transition-state theory on r²SCAN+rVV10 (no better than guessing on published processes) predicts that the initial uptake of bis(ethylbenzene)molybdenum after the inhibitor 3-hexyne (100 Pa; a layer with a one-molecule gap in each cell wherever it stays) on bare TiN(100) versus amorphous Al2O3 with 7.2 OH per nm² (precursor at 10 Pa) (remark: this method missed its lab check on sticking probabilities; first steps on ideal surfaces, not a film's selectivity; one patch of a glass that a learned potential made; the slab has a lower form; this approach missed its lab check on selectivity; uptake on Al2O3 may be too low; uptake on TiN(100) is rough) has a log10 of the uptake rate on TiN(100) over that on Al2O3 at 150 °C of 0.3.